Relaxed structures from a DFT study of BH3 adsorbed on Rh(211) precovered with 1.7 acac per nm²

They can include metastable forms and reference structures, such as a clean host or a free molecule. Learned potentials proposed many of the starting structures, and made any amorphous part.

A slab (BC15H24O6Rh120), relaxed in rev-vdW-DF2 with the first 60 atoms held:
166
Lattice="13.4753 0 0 -2.6951 13.2031 0 0 0 25" pbc="T T F"
Rh 6.738 0 6
Rh -0.27 1.32 6
Rh 6.199 2.641 6
Rh -0.808 3.961 6
Rh 5.66 5.281 6
Rh -1.347 6.601 6
Rh 5.121 7.922 6
Rh -1.887 9.242 6
Rh 4.582 10.562 6
Rh -2.426 11.883 6
Rh 2.156 0.44 6.778
Rh 8.624 1.76 6.778
Rh 1.617 3.081 6.778
Rh 8.085 4.401 6.778
Rh 1.078 5.721 6.778
Rh 7.546 7.042 6.778
Rh 0.539 8.362 6.778
Rh 7.007 9.682 6.778
Rh 0 11.002 6.778
Rh 6.468 12.323 6.778
Rh 11.05 0.88 7.556
Rh 4.043 2.2 7.556
Rh 10.511 3.521 7.556
Rh 3.504 4.841 7.556
Rh 9.972 6.161 7.556
Rh 2.965 7.482 7.556
Rh 9.433 8.802 7.556
Rh 2.426 10.122 7.556
Rh 8.894 11.443 7.556
Rh 1.887 12.763 7.556
Rh 0 0 8.334
Rh 6.468 1.32 8.334
Rh -0.539 2.641 8.334
Rh 5.929 3.961 8.334
Rh -1.078 5.281 8.334
Rh 5.39 6.601 8.334
Rh -1.617 7.922 8.334
Rh 4.851 9.242 8.334
Rh -2.156 10.562 8.334
Rh 4.312 11.883 8.334
Rh 8.894 0.44 9.112
Rh 1.887 1.76 9.112
Rh 8.355 3.081 9.112
Rh 1.347 4.401 9.112
Rh 7.816 5.721 9.112
Rh 0.808 7.042 9.112
Rh 7.277 8.362 9.112
Rh 0.27 9.682 9.112
Rh 6.738 11.002 9.112
Rh -0.269 12.323 9.112
Rh 4.312 0.88 9.89
Rh 10.78 2.2 9.89
Rh 3.773 3.521 9.89
Rh 10.241 4.841 9.89
Rh 3.234 6.161 9.89
Rh 9.702 7.482 9.89
Rh 2.695 8.802 9.89
Rh 9.163 10.122 9.89
Rh 2.156 11.443 9.89
Rh 8.624 12.763 9.89
Rh 12.648 3.953 10.645
Rh 5.64 5.276 10.642
Rh 12.108 6.599 10.647
Rh 5.102 7.923 10.646
Rh 11.04 11.882 10.647
Rh 13.183 1.31 10.662
Rh 6.174 2.635 10.65
Rh 11.564 9.241 10.654
Rh 4.557 10.561 10.659
Rh 4.026 13.198 10.653
Rh 2.141 0.421 11.431
Rh 8.611 1.753 11.389
Rh 1.586 3.069 11.4
Rh 8.054 4.397 11.394
Rh 1.062 5.718 11.388
Rh 7.527 7.045 11.391
Rh 0.518 8.366 11.394
Rh 6.985 9.692 11.425
Rh -0.02 11.002 11.413
Rh 6.454 12.311 11.422
Rh 11.045 0.894 12.231
Rh 4.039 2.208 12.234
Rh 10.511 3.529 12.183
Rh 3.505 4.841 12.177
Rh 9.968 6.165 12.204
Rh 2.966 7.481 12.204
Rh 9.434 8.787 12.235
Rh 8.914 11.448 12.175
Rh 1.901 12.769 12.185
Rh 2.432 10.107 12.253
Rh 6.484 1.322 13.008
Rh 12.912 2.634 13.035
Rh 5.926 3.961 13.03
Rh -1.048 5.283 12.997
Rh 5.407 6.6 12.994
Rh -1.613 7.92 13.01
Rh 4.859 9.235 13.016
Rh -2.156 10.565 13.017
Rh 4.295 11.884 13.021
Rh -2.678 13.195 13.028
Rh 8.877 0.469 13.69
Rh 1.861 1.786 13.685
Rh 8.32 3.081 13.672
Rh 1.32 4.393 13.676
Rh 7.788 5.716 13.68
Rh 0.782 7.034 13.68
Rh 7.256 8.335 13.686
Rh 0.255 9.651 13.684
Rh -0.274 12.307 13.747
Rh 6.69 10.999 13.767
Rh 10.24 4.838 14.422
Rh 3.227 6.139 14.428
Rh 4.295 0.947 14.479
Rh 10.71 2.225 14.521
Rh 3.726 3.539 14.487
Rh 9.677 7.45 14.491
Rh 2.684 8.749 14.489
Rh 9.175 10.069 14.479
Rh 2.111 11.426 14.515
Rh 8.632 12.834 14.487
H 6.535 11.003 15.606
B 7.818 11.239 15.585
O 0.474 12.022 15.828
H -0.75 7.209 16.147
O 3.389 11.878 16.097
H 1.311 0.619 16.243
H 5.799 8.433 16.234
H 8.5 10.275 16.156
H 8.094 12.391 16.159
C 3.398 0.079 16.264
H 7.853 0.746 16.334
O 10.452 2.826 16.442
O 3.585 4.073 16.45
C 10.924 5.16 16.406
H 5.06 6.147 16.394
C 3.998 6.418 16.387
H 7.888 3.536 16.513
C 9.97 4.071 16.488
H 11.978 4.865 16.457
C 3.078 5.308 16.51
C 10.677 6.597 16.508
C 3.729 7.849 16.511
O 2.539 8.367 16.548
C 4.717 0.584 16.596
H 1.019 4.716 16.632
O 9.49 7.125 16.552
H 4.672 9.78 16.637
C 3.251 13.049 16.588
H 11.624 8.527 16.659
C 11.875 7.468 16.799
C 4.914 8.726 16.823
C 2.197 0.744 16.887
C 8.577 4.215 17.041
H 8.215 5.247 16.962
H 4.728 1.532 17.139
H 2.379 1.813 17.059
C 1.709 5.42 17.124
H 1.321 6.443 17.059
C 7.185 0.456 17.171
H 6.977 1.345 17.779
H -1.283 7.307 17.845
H 5.033 12.908 17.762
H 1.981 0.252 17.852
H 5.17 8.6 17.891
H 8.596 3.92 18.105
H 1.783 5.13 18.187

A slab (BC15H24O6Rh120), relaxed in rev-vdW-DF2 with the first 60 atoms held:
166
Lattice="13.4753 0 0 -2.6951 13.2031 0 0 0 25" pbc="T T F"
Rh 6.738 0 6
Rh -0.27 1.32 6
Rh 6.199 2.641 6
Rh -0.808 3.961 6
Rh 5.66 5.281 6
Rh -1.347 6.601 6
Rh 5.121 7.922 6
Rh -1.887 9.242 6
Rh 4.582 10.562 6
Rh -2.426 11.883 6
Rh 2.156 0.44 6.778
Rh 8.624 1.76 6.778
Rh 1.617 3.081 6.778
Rh 8.085 4.401 6.778
Rh 1.078 5.721 6.778
Rh 7.546 7.042 6.778
Rh 0.539 8.362 6.778
Rh 7.007 9.682 6.778
Rh 0 11.002 6.778
Rh 6.468 12.323 6.778
Rh 11.05 0.88 7.556
Rh 4.043 2.2 7.556
Rh 10.511 3.521 7.556
Rh 3.504 4.841 7.556
Rh 9.972 6.161 7.556
Rh 2.965 7.482 7.556
Rh 9.433 8.802 7.556
Rh 2.426 10.122 7.556
Rh 8.894 11.443 7.556
Rh 1.887 12.763 7.556
Rh 0 0 8.334
Rh 6.468 1.32 8.334
Rh -0.539 2.641 8.334
Rh 5.929 3.961 8.334
Rh -1.078 5.281 8.334
Rh 5.39 6.601 8.334
Rh -1.617 7.922 8.334
Rh 4.851 9.242 8.334
Rh -2.156 10.562 8.334
Rh 4.312 11.883 8.334
Rh 8.894 0.44 9.112
Rh 1.887 1.76 9.112
Rh 8.355 3.081 9.112
Rh 1.347 4.401 9.112
Rh 7.816 5.721 9.112
Rh 0.808 7.042 9.112
Rh 7.277 8.362 9.112
Rh 0.27 9.682 9.112
Rh 6.738 11.002 9.112
Rh -0.269 12.323 9.112
Rh 4.312 0.88 9.89
Rh 10.78 2.2 9.89
Rh 3.773 3.521 9.89
Rh 10.241 4.841 9.89
Rh 3.234 6.161 9.89
Rh 9.702 7.482 9.89
Rh 2.695 8.802 9.89
Rh 9.163 10.122 9.89
Rh 2.156 11.443 9.89
Rh 8.624 12.763 9.89
Rh 12.653 3.954 10.646
Rh 12.11 6.598 10.645
Rh 4.57 10.559 10.648
Rh 11.036 11.879 10.644
Rh 4.024 13.199 10.648
Rh 13.182 1.315 10.657
Rh 6.173 2.64 10.653
Rh 5.639 5.276 10.651
Rh 5.094 7.92 10.656
Rh 11.563 9.24 10.654
Rh 2.131 0.441 11.395
Rh 8.6 1.752 11.394
Rh 1.589 3.081 11.428
Rh 8.063 4.399 11.389
Rh 1.067 5.709 11.413
Rh 7.514 7.041 11.401
Rh 0.519 8.354 11.394
Rh 6.981 9.686 11.433
Rh -0.02 11.001 11.39
Rh 6.461 12.31 11.42
Rh 11.05 0.892 12.228
Rh 4.046 2.19 12.241
Rh 10.514 3.527 12.181
Rh 3.499 4.834 12.202
Rh 9.967 6.164 12.205
Rh 2.967 7.494 12.238
Rh 9.428 8.783 12.234
Rh 2.429 10.128 12.181
Rh 8.91 11.444 12.174
Rh 1.884 12.769 12.21
Rh 6.471 1.328 13.008
Rh 12.927 2.635 13.02
Rh 5.944 3.967 13.033
Rh -1.058 5.294 12.985
Rh 5.383 6.597 13.022
Rh -1.611 7.924 13.009
Rh 4.835 9.239 13.033
Rh -2.148 10.569 13.029
Rh 4.336 11.903 12.991
Rh 10.781 13.187 13.023
Rh 8.889 0.473 13.686
Rh 1.864 1.719 13.685
Rh 8.328 3.085 13.676
Rh 7.789 5.716 13.686
Rh 0.8 7.061 13.68
Rh 7.257 8.33 13.694
Rh 0.242 9.683 13.67
Rh -0.3 12.316 13.686
Rh 1.321 4.41 13.761
Rh 6.689 10.991 13.78
Rh 10.252 4.832 14.43
Rh 2.171 11.435 14.438
Rh 4.297 0.846 14.484
Rh 10.726 2.219 14.511
Rh 3.711 3.5 14.488
Rh 3.229 6.16 14.453
Rh 9.694 7.445 14.494
Rh 2.636 8.82 14.503
Rh 9.178 10.063 14.48
Rh 8.625 12.823 14.488
H 6.537 10.959 15.614
B 7.821 11.224 15.592
O 0.798 4.148 15.816
H 7.666 0.098 16.231
H -0.547 7.088 16.162
H 8.513 10.267 16.16
H 8.081 12.378 16.163
H 6.723 1.618 16.3
H 12.138 4.83 16.335
O 10.617 2.796 16.448
C 11.083 5.126 16.366
O 3.272 5.789 16.421
O 2.245 9.335 16.422
C 2.928 11.606 16.425
C 1.512 3.377 16.518
C 2.967 3.371 16.509
C 10.137 4.042 16.513
C 3.783 4.577 16.516
H 5.853 5.144 16.502
C 10.844 6.558 16.492
H -1.644 8.467 16.531
H -0.247 10.296 16.536
C 1.877 10.611 16.5
H 3.948 11.208 16.452
C 2.826 13.047 16.505
O 4.406 0.508 16.565
O 9.668 7.101 16.565
C 6.809 0.601 16.706
H 8.072 3.5 16.667
C -1.42 7.416 16.752
H 3.42 2.514 17.017
H 5.56 3.473 17.093
C 8.782 4.187 17.149
C 5.178 4.501 17.086
H 8.412 5.217 17.084
C 0.514 10.873 17.082
H 0.262 11.94 17.053
H 1.157 1.384 17.181
H -0.275 2.462 17.291
C 0.812 2.404 17.424
H 7.012 0.668 17.79
H -1.148 7.325 17.819
H 5.158 4.886 18.121
H 0.514 10.526 18.131
H 8.864 3.898 18.212
H 1.086 2.59 18.474

A slab (BC15H24O6Rh120), relaxed in rev-vdW-DF2 with the first 60 atoms held:
166
Lattice="13.4753 0 0 -2.6951 13.2031 0 0 0 25" pbc="T T F"
Rh 6.738 0 6
Rh -0.27 1.32 6
Rh 6.199 2.641 6
Rh -0.808 3.961 6
Rh 5.66 5.281 6
Rh -1.347 6.601 6
Rh 5.121 7.922 6
Rh -1.887 9.242 6
Rh 4.582 10.562 6
Rh -2.426 11.883 6
Rh 2.156 0.44 6.778
Rh 8.624 1.76 6.778
Rh 1.617 3.081 6.778
Rh 8.085 4.401 6.778
Rh 1.078 5.721 6.778
Rh 7.546 7.042 6.778
Rh 0.539 8.362 6.778
Rh 7.007 9.682 6.778
Rh 0 11.002 6.778
Rh 6.468 12.323 6.778
Rh 11.05 0.88 7.556
Rh 4.043 2.2 7.556
Rh 10.511 3.521 7.556
Rh 3.504 4.841 7.556
Rh 9.972 6.161 7.556
Rh 2.965 7.482 7.556
Rh 9.433 8.802 7.556
Rh 2.426 10.122 7.556
Rh 8.894 11.443 7.556
Rh 1.887 12.763 7.556
Rh 0 0 8.334
Rh 6.468 1.32 8.334
Rh -0.539 2.641 8.334
Rh 5.929 3.961 8.334
Rh -1.078 5.281 8.334
Rh 5.39 6.601 8.334
Rh -1.617 7.922 8.334
Rh 4.851 9.242 8.334
Rh -2.156 10.562 8.334
Rh 4.312 11.883 8.334
Rh 8.894 0.44 9.112
Rh 1.887 1.76 9.112
Rh 8.355 3.081 9.112
Rh 1.347 4.401 9.112
Rh 7.816 5.721 9.112
Rh 0.808 7.042 9.112
Rh 7.277 8.362 9.112
Rh 0.27 9.682 9.112
Rh 6.738 11.002 9.112
Rh -0.269 12.323 9.112
Rh 4.312 0.88 9.89
Rh 10.78 2.2 9.89
Rh 3.773 3.521 9.89
Rh 10.241 4.841 9.89
Rh 3.234 6.161 9.89
Rh 9.702 7.482 9.89
Rh 2.695 8.802 9.89
Rh 9.163 10.122 9.89
Rh 2.156 11.443 9.89
Rh 8.624 12.763 9.89
Rh 6.725 -0.001 10.641
Rh 6.184 2.636 10.64
Rh 5.633 5.274 10.647
Rh 12.112 6.6 10.646
Rh 5.095 7.918 10.633
Rh 11.568 9.239 10.649
Rh 4.554 10.581 10.615
Rh 13.186 1.313 10.653
Rh 12.641 3.956 10.654
Rh 11.026 11.879 10.655
Rh 2.136 0.435 11.396
Rh 8.616 1.75 11.412
Rh 1.585 3.073 11.404
Rh 8.066 4.397 11.394
Rh 1.049 5.71 11.411
Rh 7.514 7.045 11.413
Rh 0.525 8.361 11.401
Rh 6.97 9.68 11.407
Rh -0.024 10.994 11.403
Rh 6.444 12.324 11.43
Rh 11.051 0.873 12.199
Rh 4.04 2.196 12.2
Rh 10.521 3.535 12.236
Rh 3.509 4.801 12.228
Rh 9.979 6.173 12.183
Rh 2.957 7.467 12.182
Rh 9.395 8.802 12.23
Rh 2.44 10.143 12.223
Rh 8.905 11.428 12.242
Rh 1.891 12.765 12.179
Rh 0.026 0.002 13.038
Rh 6.491 1.329 12.982
Rh 12.932 2.637 13.024
Rh 5.948 3.944 13.003
Rh 12.392 5.289 13.025
Rh -1.587 7.937 12.995
Rh 4.846 9.265 12.972
Rh -2.151 10.561 13.009
Rh 4.31 11.887 13.009
Rh 5.406 6.567 13.054
Rh 1.862 1.761 13.692
Rh 8.359 3.095 13.683
Rh 1.324 4.395 13.703
Rh 7.824 5.699 13.68
Rh 0.797 7.053 13.713
Rh 0.305 9.675 13.706
Rh 6.734 10.993 13.69
Rh -0.286 12.307 13.685
Rh 8.871 0.453 13.762
Rh 7.207 8.368 13.82
Rh 4.315 0.863 14.424
Rh 3.134 6.125 14.445
Rh 9.723 7.472 14.446
Rh 10.785 2.2 14.453
Rh 3.779 3.484 14.492
Rh 10.205 4.859 14.503
Rh 2.744 8.78 14.483
Rh 9.167 10.096 14.494
Rh 2.12 11.447 14.516
Rh 8.579 12.752 14.488
B 5.012 8.026 14.675
H 4.911 6.56 14.813
H 6.126 8.233 15.342
H 4.128 8.44 15.582
O 8.363 0.195 15.822
H 6.975 3.212 16.151
H -0.926 9.408 16.209
H 6.225 0.935 16.299
C 5.164 1.21 16.34
H -1.902 10.907 16.291
O 10.834 1.831 16.422
O 9.918 5.38 16.435
H 11.58 7.296 16.387
C 10.549 7.667 16.4
O 2.056 12.071 16.441
C 4.244 0.105 16.509
C 11.347 0.621 16.518
H -0.058 1.187 16.501
C 4.9 2.64 16.47
H 5.856 4.565 16.545
C 9.528 6.648 16.531
C 10.413 9.106 16.496
C 6.383 12.617 16.513
C 7.837 12.617 16.511
O 3.713 3.162 16.56
O 9.282 9.741 16.577
C 6.097 3.514 16.748
H 7.426 6.265 16.711
C -1.791 9.891 16.691
H -0.501 12.722 16.702
H 8.291 11.759 17.016
C 12.742 0.548 17.088
H 2.504 1.247 17.097
H 10.429 12.723 17.1
C 2.897 0.226 17.165
C 8.2 6.874 17.198
H 7.914 7.932 17.18
H 6.059 10.616 17.177
H 4.597 11.665 17.243
C 5.682 11.629 17.403
H 6.371 3.41 17.813
H -1.583 9.956 17.774
H 12.722 0.938 18.121
H 8.284 6.536 18.246
H 0.308 13.152 18.23
H 5.922 11.828 18.46

A slab (BC15H24O6Rh120), relaxed in rev-vdW-DF2 with the first 60 atoms held:
166
Lattice="13.4753 0 0 -2.6951 13.2031 0 0 0 25" pbc="T T F"
Rh 6.738 0 6
Rh -0.27 1.32 6
Rh 6.199 2.641 6
Rh -0.808 3.961 6
Rh 5.66 5.281 6
Rh -1.347 6.601 6
Rh 5.121 7.922 6
Rh -1.887 9.242 6
Rh 4.582 10.562 6
Rh -2.426 11.883 6
Rh 2.156 0.44 6.778
Rh 8.624 1.76 6.778
Rh 1.617 3.081 6.778
Rh 8.085 4.401 6.778
Rh 1.078 5.721 6.778
Rh 7.546 7.042 6.778
Rh 0.539 8.362 6.778
Rh 7.007 9.682 6.778
Rh 0 11.002 6.778
Rh 6.468 12.323 6.778
Rh 11.05 0.88 7.556
Rh 4.043 2.2 7.556
Rh 10.511 3.521 7.556
Rh 3.504 4.841 7.556
Rh 9.972 6.161 7.556
Rh 2.965 7.482 7.556
Rh 9.433 8.802 7.556
Rh 2.426 10.122 7.556
Rh 8.894 11.443 7.556
Rh 1.887 12.763 7.556
Rh 0 0 8.334
Rh 6.468 1.32 8.334
Rh -0.539 2.641 8.334
Rh 5.929 3.961 8.334
Rh -1.078 5.281 8.334
Rh 5.39 6.601 8.334
Rh -1.617 7.922 8.334
Rh 4.851 9.242 8.334
Rh -2.156 10.562 8.334
Rh 4.312 11.883 8.334
Rh 8.894 0.44 9.112
Rh 1.887 1.76 9.112
Rh 8.355 3.081 9.112
Rh 1.347 4.401 9.112
Rh 7.816 5.721 9.112
Rh 0.808 7.042 9.112
Rh 7.277 8.362 9.112
Rh 0.27 9.682 9.112
Rh 6.738 11.002 9.112
Rh -0.269 12.323 9.112
Rh 4.312 0.88 9.89
Rh 10.78 2.2 9.89
Rh 3.773 3.521 9.89
Rh 10.241 4.841 9.89
Rh 3.234 6.161 9.89
Rh 9.702 7.482 9.89
Rh 2.695 8.802 9.89
Rh 9.163 10.122 9.89
Rh 2.156 11.443 9.89
Rh 8.624 12.763 9.89
Rh 6.716 0.001 10.646
Rh 12.658 3.965 10.647
Rh 5.109 7.915 10.648
Rh 4.556 10.555 10.647
Rh 11.028 11.883 10.649
Rh 13.184 1.329 10.656
Rh 6.184 2.641 10.655
Rh 5.638 5.277 10.657
Rh 12.11 6.6 10.654
Rh 11.571 9.238 10.65
Rh 2.13 0.443 11.39
Rh 8.609 1.768 11.415
Rh 1.594 3.105 11.44
Rh 8.066 4.39 11.425
Rh 1.055 5.731 11.431
Rh 7.529 7.033 11.389
Rh 0.517 8.344 11.43
Rh 6.989 9.68 11.387
Rh -0.018 10.989 11.387
Rh 6.438 12.32 11.395
Rh 11.049 0.869 12.228
Rh 4.052 2.197 12.202
Rh 10.53 3.523 12.17
Rh 3.516 4.838 12.236
Rh 9.971 6.177 12.223
Rh 2.969 7.468 12.185
Rh 9.436 8.807 12.192
Rh 2.425 10.119 12.23
Rh 8.895 11.447 12.212
Rh 1.889 12.765 12.179
Rh 0.005 0.007 13.022
Rh 6.482 1.315 13.015
Rh -0.541 2.665 13.027
Rh 5.94 3.972 13.02
Rh 12.391 5.279 12.989
Rh 5.367 6.601 13.047
Rh -1.615 7.932 13.022
Rh 4.869 9.242 13.004
Rh 11.315 10.573 12.999
Rh 4.298 11.883 13.013
Rh 8.883 0.41 13.682
Rh 1.839 1.746 13.677
Rh 1.351 4.38 13.741
Rh 7.805 5.764 13.691
Rh 7.228 8.348 13.675
Rh 0.254 9.716 13.684
Rh 6.679 10.997 13.672
Rh -0.312 12.309 13.669
Rh 8.306 3.073 13.765
Rh 0.745 7.078 13.864
Rh 4.239 0.836 14.442
Rh 9.093 10.092 14.441
Rh 10.791 2.144 14.482
Rh 3.805 3.466 14.465
Rh 10.217 4.895 14.476
Rh 3.277 6.06 14.509
Rh 9.659 7.508 14.492
Rh 2.735 8.886 14.455
Rh 2.102 11.465 14.475
Rh 8.587 12.739 14.483
H 8.137 3.039 15.6
B 9.416 3.295 15.591
O 1.594 5.203 15.74
H 12.511 4.653 15.93
C 0.62 6.115 15.893
C 0.898 7.517 16.036
O 3.356 7.554 16.018
H -1.408 10.114 16.014
H 7.119 0.785 16.158
H 10.113 2.35 16.169
H 9.65 4.456 16.151
O 10.223 8.209 16.31
O 2.554 12.113 16.339
C 5.067 0.231 16.394
C -0.671 5.581 16.448
H 11.997 6.323 16.378
H 0.041 8.105 16.378
C 2.189 8.137 16.352
C 10.03 9.529 16.36
C 3.695 0.698 16.524
O 3.917 3.102 16.529
C 8.664 9.991 16.547
O 8.905 12.405 16.534
C 3.215 2.042 16.73
C 11.244 10.348 16.71
C 8.182 11.344 16.69
H 11.031 11.423 16.675
H 0.264 13.111 16.705
C 6.269 1.029 16.814
H 6.076 2.107 16.787
H 7.933 9.206 16.763
H 6.091 10.737 16.79
H 6.382 12.507 16.887
H 1.151 1.399 16.962
H 1.419 3.183 16.997
C 6.762 11.519 17.174
C 1.824 2.206 17.286
H -0.512 5.338 17.515
C 2.254 9.106 17.501
H 3.178 9.697 17.458
H 1.398 9.794 17.481
H -1.911 10.071 17.732
H 6.537 0.731 17.844
H 6.764 11.452 18.277
H 1.89 2.165 18.387
H 2.234 8.544 18.451
